Simulation summary

When Mg$_2$Y$_3$ in #123 (at 6 GPa) is calculated with DFT-r2SCAN, the mean density of states in a window of roughly ±0.2 eV centred on E$_F$ is 1.172 states/eV per atom.